bis(1-dimethylamino-2-propoxo)copper adsorbed on α-cristobalite SiO2(101) with 4.9 single silanols per nm², coverage 0.61 per nm², intact by r²SCAN+rVV10 -> slab deformation energy 0.67 eV, adsorbate preparation energy 0.28 eV, interaction energy between the distorted adsorbate and distorted surface -2.87 eV, dispersion component of the adsorption energy from the nonlocal correlation functional -0.64 eV